r²SCAN run on Ca₂MnIr₄Ga₃ (space group P4̄m2), 193Ir Mössbauer spectrum finished: site-averaged isomer shift δIS (rel. to Ir metal) = 0.57 mm/s
r²SCAN run on IrAs₃O₉ (space group P1̄), 193Ir Mössbauer spectrum finished: site-averaged isomer shift δIS (rel. to Ir metal) = -2.43 mm/s
r²SCAN run on Nb₂RuIr₅ (space group Pbam), 193Ir Mössbauer spectrum finished: site-averaged isomer shift δIS (rel. to Ir metal) = 0.73 mm/s
r²SCAN run on MoCrIr₆ (space group P4/mmm), 193Ir Mössbauer spectrum finished: site-averaged isomer shift δIS (rel. to Ir metal) = 0.58 mm/s
r²SCAN run on RuIr₅Ga₄ (space group P4/mmm), 193Ir Mössbauer spectrum finished: site-averaged isomer shift δIS (rel. to Ir metal) = -0.55 mm/s
r²SCAN run on Ir2SnSb (space group Pmc21), 193Ir Mössbauer spectrum finished: site-averaged isomer shift δIS (rel. to Ir metal) = -0.94 mm/s
r²SCAN run on LaSc5Ir4 (space group P4/mmm), 193Ir Mössbauer spectrum finished: site-averaged isomer shift δIS (rel. to Ir metal) = 1.28 mm/s
r²SCAN run on Sc₂Ir₃Al₉ (space group Cmcm), 193Ir Mössbauer spectrum finished: site-averaged isomer shift δIS (rel. to Ir metal) = 0.58 mm/s
r²SCAN run on Ti2MnFeIr2Al2 (space group P-4m2), 193Ir Mössbauer spectrum finished: site-averaged isomer shift δIS (rel. to Ir metal) = 1.08 mm/s
r²SCAN run on ZrIrAl (space group Amm2), 193Ir Mössbauer spectrum finished: site-averaged isomer shift δIS (rel. to Ir metal) = 0.79 mm/s
r²SCAN run on VFeIr₆ (space group P4/mmm), 193Ir Mössbauer spectrum finished: site-averaged isomer shift δIS (rel. to Ir metal) = 0.56 mm/s
r²SCAN run on MgHf₂CoIr₂Al₂ (space group P4̄m2), 193Ir Mössbauer spectrum finished: site-averaged isomer shift δIS (rel. to Ir metal) = 1.07 mm/s
r²SCAN run on MgHf₅Ir₆ (space group Immm), 193Ir Mössbauer spectrum finished: site-averaged isomer shift δIS (rel. to Ir metal) = 0.98 mm/s
r²SCAN run on TaMoIr₆ (space group P6̄m2), 193Ir Mössbauer spectrum finished: site-averaged isomer shift δIS (rel. to Ir metal) = 0.51 mm/s
r²SCAN run on Mg₄Ir₂GaSi (space group P6̄m2), 193Ir Mössbauer spectrum finished: site-averaged isomer shift δIS (rel. to Ir metal) = 0.63 mm/s
r²SCAN run on La₂NiIr₃Al₄ (space group P4̄m2), 193Ir Mössbauer spectrum finished: site-averaged isomer shift δIS (rel. to Ir metal) = 1.50 mm/s